First-principles data

## AlGa2P2As (No. 156)
SCAN results
calculated band gap: 1.55 eV